First-principles data

- Sr2SnRuO6 [No. 87]: PBEsol average volume per atom 12.6 A^3/atom